Calculated properties

| formula | symmetry | functional | E_form [eV per atom] |
|---|---|---|---|
| Hf2AlGe3 | Amm2 | r2SCAN | -0.52 |